DFT results

Within vdW-DF3-opt2, NaSrMgBiSe (P4/nmm) is found to have a cell volume per atom of 29.0 Å3/atom.
Li2Mg(CO3)2 (R-3) was studied in r2SCAN, where its cell volume per atom equals 9.1 Å3/atom.